Calculated properties

At the optB88-vdW//rev-vdW-DF2 level, the dissociation of adsorbed CH3CH2CHC into adsorbed CH3CHCHC and H on Si/Ti-terminated C54 TiSi2(131) (a < b < c setting) (remark: the same calculation in rev-vdW-DF2 missed its lab check) shows a transition-state energy relative to the adsorbed reactant of 0.42 eV. At the optB88-vdW//rev-vdW-DF2 level, the reaction CF2C(O)O* → CFC(O)O* + F* on Ir(100) (remark: the same calculation in rev-vdW-DF2 missed its lab check) shows a transition-state energy relative to the adsorbed reactant of 0.57 eV. According to optB88-vdW//rev-vdW-DF2, chd* → cyclo[CH2CHCHCHCHCH]* + H* on the (110) facet of Mo precovered with 2.7 CH2CHCH2 per square nanometre (1.12 nm² cell, chd: 1,3-cyclohexadiene) (remark: the same calculation in rev-vdW-DF2 missed its lab check on clean surfaces' barriers; the layer rearranges into a higher form than its reference, and a lower one may exist) has a transition-state energy relative to the adsorbed reactant of 0.27 eV and an E_TS(covered) − E_TS(clean), both relative to the gas phase of 0.65 eV. At the r²SCAN+rVV10//rev-vdW-DF2 level, the reaction Rh(acac)(cod)* → Rh(acac)* + cod* on Rh(111) precovered with 5.7 CO per nm² (1.57 nm² cell, acac: acetylacetonate, cod: 1,5-cyclooctadiene) (remark: the same calculation in rev-vdW-DF2 missed its lab check on clean surfaces' barriers; only an estimate, as no saddle converged; the slab's lower magnetic state isn't used) shows a transition-state energy relative to the adsorbed reactant of 2.65 eV and a transition-state energy referenced to the vapor-phase reactant of -1.10 eV. At the r²SCAN+rVV10//rev-vdW-DF2 level, the reaction H2* → 2 H* on Cl-precovered (6.9 nm⁻²), Ni/Si-terminated NiSi(111) (supercell area of 1.16 nm²) (remark: the same calculation in rev-vdW-DF2 missed its lab check on clean surfaces' barriers; DFT didn't follow the whole path) shows a transition-state energy relative to the adsorbed reactant of 0.49 eV and a transition-state energy referenced to the vapor-phase reactant of 0.42 eV. According to rev-vdW-DF2, the reaction Co(iPr-amd)2* → Co(iPr-amd)* + iPr-amd* on Co/Si-terminated CoSi(100) precovered with 20.5 Co per nm² (1.56 nm² cell, iPr-amd: N,N'-diisopropylacetamidinate) (remark: this method missed its lab check on clean surfaces' barriers; only an estimate, as no saddle converged) has a transition-state energy relative to the adsorbed reactant of 0.97 eV and a transition-state energy referenced to the vapor-phase reactant of -4.00 eV. According to RPBE//rev-vdW-DF2, the reaction CH3* → CH2* + H* on Ru(10-15) precovered with 7.4 CH3 per nm² (1.35 nm² cell) has a transition-state energy relative to the adsorbed reactant of 0.48 eV, a reverse barrier height, E_b,rev, from products at infinite separation on the surface of 0.61 eV and an E_TS(covered) − E_TS(clean), both relative to the gas phase of 1.12 eV. According to optB88-vdW//rev-vdW-DF2, the reaction Hf(N(CH3)2)2CpN* → Hf(N(CH3)2)CpN* + N(CH3)2* on Hf/N-terminated HfN(100) (remark: the same calculation in rev-vdW-DF2 missed its lab check) has a transition-state energy relative to the adsorbed reactant of 0.37 eV. At the RPBE//rev-vdW-DF2 level, the reaction Ru(Me-amd)2(CO)2* → Ru(Me-amd)(CO)2* + Me-amd* on Al-terminated RuAl(100) precovered with 1.9 CH3CH(CH2)CH3 per nm² (1.61 nm² cell, Me-amd: N,N'-dimethylacetamidinate) (remark: the barrier may be far too high, as the path may not begin at the reactant's lowest pose; DFT didn't follow the whole path; the reactant is unbound in this method, so this means little) shows a transition-state energy relative to the adsorbed reactant of 0.83 eV. At the optB88-vdW//rev-vdW-DF2 level, the reaction AlH(CH3)2* → AlH(CH3)* + CH3* on Al/Ni-terminated NiAl(110) precovered with 3.0 (EtCp) per nm² (supercell area of 1.64 nm²) (remark: the same calculation in rev-vdW-DF2 missed its lab check on clean surfaces' barriers; the saddle has no imaginary mode on a rigid slab) shows a transition-state energy relative to the adsorbed reactant of 0.58 eV. According to optB88-vdW//rev-vdW-DF2, CHNH* → CNH* + H* on the Al-terminated Ni2Al3(10-11) surface (remark: the same calculation in rev-vdW-DF2 missed its lab check) has a transition-state energy relative to the adsorbed reactant of 2.04 eV. According to r²SCAN+rVV10//rev-vdW-DF2, the reaction CNH2* → NH2* + C* on Al-terminated D023-ZrAl3(110) (remark: the same calculation in rev-vdW-DF2 missed its lab check) has a transition-state energy relative to the adsorbed reactant of 0.62 eV. At the optB88-vdW//rev-vdW-DF2 level, the decomposition of surface-bound CH2CHCH2 to surface-bound CH2CHCH and hydrogen adatom on Pt(111) (remark: the same calculation in rev-vdW-DF2 missed its lab check) shows a transition-state energy relative to the adsorbed reactant of 0.98 eV. According to RPBE//rev-vdW-DF2, the elementary step cyclo[CH(SiH3)CHCHCHCH]* → C5H5* + SiH3* on Si-terminated ZrSi2(021) (axes c < a < b) has a transition-state energy relative to the adsorbed reactant of 0.84 eV and a transition-state energy referenced to the vapor-phase reactant of 0.83 eV. According to r²SCAN+rVV10//rev-vdW-DF2, the reaction CH2CCHCCH2* → CH2CCHCCH* + H* on Al/Cu-terminated η2-CuAl(001) (axes b < c < a) (remark: the same calculation in rev-vdW-DF2 missed its lab check) has a transition-state energy relative to the adsorbed reactant of 1.62 eV. According to optB88-vdW//rev-vdW-DF2, the reaction CuCl* → Cu* + Cl* on Al/Cu-terminated θ-CuAl2(101) (remark: the same calculation in rev-vdW-DF2 missed its lab check; it probably has a faster way to split) has a transition-state energy relative to the adsorbed reactant of 0.05 eV and a transition-state energy referenced to the vapor-phase reactant of -3.39 eV.